| formula | space group | case | theory | remark | net magnetic moment [μB per atom] |
|---|---|---|---|---|---|
| MnFe5Al6 | Cmmm | (010) surface, 6.1 Å film | PBEsol | - | 0.87 |
| tetragonal Fe$_4$Ru$_8$MgInGa$_2$ | I4/mmm | - | r2SCAN | - | 0.77 |
| (0001) trigonal Ru-Co compound Ru$_2$Co surface | P$\bar{3}$m1 | 12.6 Å film | optB88-vdW | - | 0.27 |
| (100) tetragonal calcium cobalt phosphide CaCo$_2$P$_2$ surface | I4/mmm | 3.8 Å film | PBEsol | - | 0.00 |
| (001) cubic manganese copper sulfide Mn$_4$CuS$_8$ surface | F$\bar{4}$3m | 13.8 Å film | HSE06 | not the ground state | 1.00 |
| As2Co2Nd (101) surface | I4/mmm | 3.7 Å film | PBEsol | - | 0.77 |
| tetragonal barium chromium sulfide BaCrS$_2$ | P4/nmm | - | HISS | - | 1.00 |
| (100) orthorhombic lithium europium oxide LiEuO$_2$ surface | Pnma | 5.6 Å film | HSE06 | - | 1.50 |
| Co4PdNi | P-6m2 | (11-20) surface, 5.1 Å film | BEEF-vdW | - | 1.35 |
| strontium yttrium copper oxide Sr$_2$YCu$_3$O$_6$ | - | slab cut parallel to the (101) plane, about 11 Å thick (on the ordered crystal's own axes), with Au for the outermost Cu | HSE12 | - | 0.11 |
| (100) monoclinic thallium iron sulfide TlFeS$_2$ surface | C2/m | 5.0 Å film | PBEsol | - | 0.17 |
| BaCaCoN2 | C2/m | - | WC | - | 0.22 |
| nickel zinc oxide Ni$_4$ZnO$_5$ | - | slab cut parallel to the (001) plane, about 7 Å thick ({110} on the underlying cubic axes) | r2SCAN | not the ground state | 0.74 |
| (0001) rhombohedral Ta-Nb-Co compound TaNb$_2$Co$_9$ surface | R$\bar{3}$m | 12.3 Å film | SOGGA | - | 0.48 |
| (11$\bar{2}$0) trigonal lithium manganese iridium oxide LiMnIrO$_6$ surface | P312 | 5.0 Å film | r2SCAN+rVV10 | - | 0.33 |
| Sn$_3$AsTe$_2$ | - | slab cut parallel to the (110) plane, about 12 Å thick (on the ordered crystal's own axes), with Ti for the outermost Sn | HSE12s | - | 0.23 |
| (11$\bar{2}$0) rhombohedral strontium iron gold oxide Sr$_2$FeAuO$_6$ surface | R$\bar{3}$ | 5.6 Å film | HSEsol | not the ground state | 0.30 |
| tantalum chromium germanide TaCrGe | - | slab cut parallel to the (10$\bar{1}$0) plane, about 12 Å thick (on the ordered crystal's own axes), with Nb for the outermost Ta | HSE06 | - | 0.39 |
| (110) orthorhombic Ti-Mo-Al compound TiMoAl$_4$ surface | Imma | 8.2 Å film | LDA | - | 0.00 |
| Ag2RuBr6 | R-3 | sheet, 1 layer | rVV10+SOC | - | 0.22 |
| Cs2FeF4 | I4/mmm | - | MS1 | - | 0.57 |
| tetragonal manganese iron boride Mn$_2$FeB$_2$ | P4/mbm | - | HSE06 | - | 1.46 |
| (110) elpasolite cesium sodium iron chloride surface | - | 14.5 Å film | r2SCAN+rVV10 | - | 0.50 |
| (001) orthorhombic europium(II) hydride surface | Pnma | 6.9 Å film | r2SCAN | - | 2.33 |
| (110) tetragonal Ru-Co-Ni-Al compound RuCo$_2$Ni$_2$Al$_5$ surface | P4mm | 8.2 Å film | PBEsol | doubtful: the cells may be in different spin or electronic states, so their differences needn't come from the stated change | 0.01 |
| Fe3Ir | Pmmn | (100) surface, 8.0 Å film | WC | doubtful | 0.46 |
| V-Pd-Cu compound VPd$_2$Cu | - | slab cut parallel to the (110) plane, about 8 Å thick, with Ni for the outermost Cu | PBEsol | - | 0.27 |
| CrPd4 | I4/m | (110) surface, 4.3 Å film | r2SCAN | not the ground state | 0.75 |
| monoclinic Tl$_4$Cr$_2$F$_2$I$_3$Cl$_3$ | C2 | - | r2SCAN | - | 0.57 |
| CoPd2 | Immm | (001) surface, 4.0 Å film | BLYP | - | 0.93 |
| (110) cubic Rh-Co-Al compound Rh$_2$CoAl surface | Fm$\bar{3}$m | 8.3 Å film | HSE06 | - | 0.77 |
| Mn2ZnC | R-3m | (11-20) surface, 4.2 Å film | r2SCAN | - | 1.57 |